crystal  space group  case  theory  remark  result
Nd2CoN3  Immm  -  r2SCAN+DMFT at 600 K with a fixed double counting, paramagnetic, with an assumed rate for phonons  -  ρ_DMFT(600 K) 259 μΩ-cm; thermopower at 600 K from DMFT 38.6 μV K⁻¹
MgZn2-type ThMn2  -  -  r2SCAN+DMFT at 600 K with a fixed double counting, paramagnetic, with an assumed rate for phonons  -  ρ_DMFT(600 K) 126 μΩ-cm; thermopower S (DMFT, PM phase, 600 K) 7 μV K⁻¹
Fe2Be  I4/mcm  -  r2SCAN+DMFT at 600 K with a fixed double counting, paramagnetic, with an assumed rate for phonons  -  ρ_DMFT(600 K) 91 μΩ-cm
Mn4N3  I4/mmm  -  r2SCAN+DMFT at 600 K, paramagnetic, with an assumed rate for phonons  -  ρ_DMFT(600 K) 176 μΩ-cm; thermopower at 600 K from DMFT -13.3 μV K⁻¹
Y4Co4Ga  C2/m  -  r2SCAN+DMFT at 600 K with a fixed double counting, paramagnetic, with an assumed rate for phonons  with mostly assumed scattering  ρ_DMFT(600 K) 97 μΩ-cm; thermopower at 600 K from DMFT -21.4 μV K⁻¹
Fe13Pt3  Pm-3m  double counting: fixed, bands: r2scan, kelvin: 600  r2SCAN+DMFT at 600 K with a fixed double counting, paramagnetic, with an assumed rate for phonons  -  ρ_DMFT(600 K) 79 μΩ-cm; thermopower S (DMFT, PM phase, 600 K) -1 μV K⁻¹
FeIr  Pm-3m  -  r2SCAN+DMFT at 600 K with a fixed double counting, paramagnetic, with an assumed rate for phonons  -  ρ_DMFT(600 K) 55 μΩ-cm; thermopower at 600 K from DMFT 0.6 μV K⁻¹
LuMn2  Cmcm  -  r2SCAN+DMFT at 600 K with a fixed double counting, paramagnetic, with an assumed rate for phonons  -  ρ_DMFT(600 K) 151 μΩ-cm; thermopower S (DMFT, PM phase, 600 K) 8 μV K⁻¹